crystal; case; method; remark; shortest distance from the molecule's Hf to an inhibitor's H [Å]; precursor Hf height relative to the top of the undisturbed layer (highest heavy atom) [Å]; net Bader charge of the adsorbed molecule [e]
a-HfO2 with a surface OH coverage of 6.7 per nm²; "HfCl4 adsorbed on a full inhibitor layer of butyltrihydroxysilane (bound by Si(nBu)(OH)3 + OH* → SiC4H11O3* + H2O; 4.2 per nm²), 1.19 nm² cell"; r2SCAN+rVV10; "one patch of a glass that a learned potential made; the reference layer relaxed to a lower form"; 3.17; 0.2; 0.01